Calculated properties

Within r²SCAN+U, Ag2F6NiPd in P-1, No. 2 is found to have a stiffness matrix element C45 of 0.1 GPa, a stiffness matrix element C46 of -0.1 GPa and a stiffness matrix element C56 of -1.7 GPa.